## La<sub>2</sub>P<sub>2</sub>Y in I4/mmm
DFT (r2SCAN) results
volume: 30.4 Å³/atom

## N<sub>3</sub>OTi<sub>4</sub> in Pm-3m
DFT (PBE) results
net magnetic moment: 0.00 μB/atom